Computed values

compound	space group	theory	remark	alloy formation enthalpy from the P4/mmm parent compounds Pb4STe3 and Pb4SSe3 [meV per atom]
Pb4STeSe2	P4/mmm	MS1	doubtful: it includes the strain energy of another functional's geometry	8.556
Pb4STe2Se	I4/mmm	HSE06	doubtful: the cell and its end members may not have kept one structure	11.07